{"formula": "monoclinic Mn₄FeNi₅(110)", "sg": "C2/m", "case": "thickness t = 7.7 Å", "xc": "DFT (PBEsol)", "net magnetization [μB per atom]": 2.12}
{"formula": "Ir₂Co", "case": "(110)-cut slab, thickness ≈ 9 Å, indexed as {100} in the underlying cubic cell", "xc": "MGGAC", "net magnetization [μB per atom]": 0.88}
{"formula": "IrCo", "sg": "P-3m1", "case": "(10-11) surface, 6.6 Å film", "xc": "r2SCAN meta-GGA", "net magnetization [μB per atom]": 1.06}
{"formula": "monoclinic VNbO₄", "sg": "C2/m", "xc": "N12", "net magnetization [μB per atom]": 0.33}
{"formula": "CoNi2Cu3", "sg": "Pm", "xc": "DFT (PBEsol)", "net magnetization [μB per atom]": 0.39}
{"formula": "tetragonal Ir₄Co₅", "sg": "I4/mmm", "xc": "AM05", "net magnetization [μB per atom]": 0.65}
{"formula": "triclinic W₂Mo₂Co", "sg": "P1", "xc": "BEEF-vdW", "net magnetization [μB per atom]": 0.36}
{"formula": "trigonal SrNi₂F₆(11-20)", "sg": "P-31m", "case": "thickness t = 7.8 Å", "xc": "r2SCAN meta-GGA", "net magnetization [μB per atom]": 0.44}
{"formula": "Zr₃Fe₂Rh", "case": "(110)-cut slab, thickness ≈ 9 Å, indexed as {110} in the underlying cubic cell", "xc": "DFT (PBEsol)", "net magnetization [μB per atom]": 0.00}
{"formula": "orthorhombic Sc₆IrCo₅(010)", "sg": "Cmmm", "case": "thickness t = 6.6 Å", "xc": "r²SCAN+rVV10", "remark": "doubtful", "net magnetization [μB per atom]": 0.23}
{"formula": "orthorhombic ErSeI", "sg": "Pmmn", "xc": "HSE06+D3(BJ)", "remark": "not the ground state", "net magnetization [μB per atom]": 1.00}
{"formula": "BaCaRu3O10", "sg": "Cm", "xc": "HSE06 hybrid DFT", "remark": "doubtful", "net magnetization [μB per atom]": 0.13}
{"formula": "V2Fe3Al", "case": "(101) film, about 11 Å thick ({310} on the underlying cubic axes), with Ni for the outermost Fe", "xc": "DFT (PBEsol)", "remark": "doubtful", "net magnetization [μB per atom]": 0.04}
{"formula": "Hf5VAg4", "sg": "Cmmm", "xc": "DFT (PBEsol)", "net magnetization [μB per atom]": 0.04}
{"formula": "MoRu₂", "case": "(0001)-cut slab, t ≈ 13 Å, outermost Ru atoms replaced with Fe", "xc": "PBEsol+SOC", "net magnetization [μB per atom]": 0.83}
{"formula": "tetragonal Fe₈Si(101)", "sg": "I4/mmm", "case": "thickness t = 9.3 Å", "xc": "HSE06 hybrid DFT", "net magnetization [μB per atom]": 2.50}
{"formula": "orthorhombic Zr₄Co₅RhNi₆", "sg": "Fmmm", "xc": "DFT (PBEsol)", "net magnetization [μB per atom]": 0.28}
{"formula": "rhombohedral BaVF₆", "sg": "R-3", "xc": "r²SCAN+SOC", "net magnetization [μB per atom]": 0.12}
{"formula": "CrTi₂Te₄", "case": "(110)-cut slab, thickness: approx. 7 Å, indexing: ordered cell", "xc": "r2SCAN meta-GGA", "net magnetization [μB per atom]": 0.86}
{"formula": "monoclinic terbium tantalate (TbTaO₄)", "sg": "C2/c", "xc": "r2SCAN meta-GGA", "net magnetization [μB per atom]": 1.00}
{"formula": "tetragonal Rh₃CoAl₄", "sg": "P4/mmm", "xc": "HSE06 hybrid DFT", "net magnetization [μB per atom]": 0.13}
{"formula": "tetragonal Cs₂MgMnF₆", "sg": "P4/mmm", "xc": "rSCAN", "net magnetization [μB per atom]": 0.50}
{"formula": "hexagonal UPtSn(10-10)", "sg": "P-62m", "case": "thickness t = 6.3 Å", "xc": "DFT (PBEsol)", "net magnetization [μB per atom]": 0.89}
{"formula": "tetragonal VMn₅Ga₄(110)", "sg": "P4/mmm", "case": "thickness t = 8.0 Å", "xc": "DFT-LDA", "remark": "doubtful", "net magnetization [μB per atom]": 1.03}
{"formula": "orthorhombic Fe₂Pt₃(100)", "sg": "Fdd2", "case": "thickness t = 4.6 Å", "xc": "r2SCAN meta-GGA", "net magnetization [μB per atom]": 1.60}
{"formula": "tetragonal dicobalt germanide (Co₂Ge)", "sg": "P4/nmm", "xc": "r2SCAN meta-GGA", "net magnetization [μB per atom]": 0.82}
{"formula": "rhombohedral neptunyl fluoride (NpO₂F₂)", "sg": "R-3m", "xc": "rVV10+SOC", "remark": "doubtful: differences from other cells or methods may come from unequal k-meshes, smearings or other settings", "net magnetization [μB per atom]": 0.15}
{"formula": "orthorhombic MnFe₇", "sg": "Cmmm", "xc": "HSE12s", "net magnetization [μB per atom]": 2.97}
{"formula": "monoclinic V₂MnBr₆", "sg": "C2/m", "xc": "PBEsol+SOC", "remark": "not the ground state", "net magnetization [μB per atom]": 1.22}
{"formula": "monoclinic manganese pyroarsenate (Mn₂As₂O₇)", "sg": "C2/m", "case": "(110) slab, thickness t = 15.7 Å", "xc": "HSE06 hybrid DFT", "remark": "not the ground state", "net magnetization [μB per atom]": 0.91}
{"formula": "TiVN", "sg": "P3m1", "case": "(11-20) surface, 8.7 Å film", "xc": "optB88-vdW", "net magnetization [μB per atom]": 0.11}
{"formula": "cubic SrLaCoH₆(110)", "sg": "F-43m", "case": "thickness t = 7.7 Å", "xc": "HSE06 hybrid DFT", "remark": "doubtful", "net magnetization [μB per atom]": 0.22}